Calculated properties

Ge(111) surface with H termination, reaction GeCl4(g) + H* → GeCl3* + HCl(g) (exchange with a surface group; the two bonds swap partners) at a surface Ge atom, 1.25 nm² cell
functional: r2SCAN+rVV10
length of the new Ge-Ge bond in the product: 2.44 Å